formula; case; functional; remark; thermochemical threshold at 0 K [eV]
gas-phase dissociative ionization e⁻ + SiF3(OPh) → SiF3⁺ + OPh + 2 e⁻; -; ωB97M-V//ωB97X-D3(BJ); not checked against measurements; 13.61
gas-phase dissociative ionization e⁻ + AlCl(OtBu) → Al(OtBu) + Cl⁺ + 2 e⁻; -; CCSD(T)//ωB97X-D3(BJ); not checked against measurements; 15.84
the gas-phase dissociative electron attachment e⁻ + HfOF2 → HfOF + F⁻; -; PBE0-D3(BJ)//ωB97X-D3(BJ); not checked against measurements; 2.93
gas-phase ion-pair formation e⁻ + BuPO3H2 → CH2CH2P(O)(OH)2⁻ (rearranged) + C2H5⁺ + e⁻; parent molecule: butylphosphonic acid; B2GP-PLYP-D3(BJ)//ωB97X-D3(BJ); not checked against measurements; 8.31
the gas-phase ion-pair formation e⁻ + SbOF2 → SbOF⁺ + F⁻ + e⁻; -; ωB97M-V//ωB97X-D3(BJ); not checked against measurements; 10.01
dissociative electron attachment to gas-phase SnCl4(NH3) producing SnCl4⁻ and NH3; -; r2SCAN-D4//ωB97X-D3(BJ); not checked against measurements; -1.93
gas-phase dissociative ionization e⁻ + InH2(OEt) → InH2 + OEt⁺ (rearranged) + 2 e⁻; -; PBE0-D3(BJ)//ωB97X-D3(BJ); not checked against measurements; 9.51
H-loss channel forming SiH(OH)⁻ in DEA to gaseous SiH2(OH); -; CCSD(T)//ωB97X-D3(BJ); not checked against measurements; 2.04
the gas-phase dissociative electron attachment e⁻ + MoO2F → MoOF + O⁻; -; r2SCAN-D4//ωB97X-D3(BJ); not checked against measurements; 5.00
gas-phase dissociative electron attachment e⁻ + Zr(NHMe)(OMe)3 → Zr(OMe)3⁻ + NHMe; -; PBE0-D3(BJ)//ωB97X-D3(BJ); not checked against measurements; 3.52
e + SO2Cl → O + SOCl+ + 2e (dissociative ionization, gas phase); -; ωB97M-V//ωB97X-D3(BJ); not checked against measurements; 13.06
the gas-phase dissociative ionization e⁻ + Si(nBu)Cl2 → SiCl2⁺ + nBu + 2 e⁻; -; CCSD(T)//ωB97X-D3(BJ); not checked against measurements; 11.54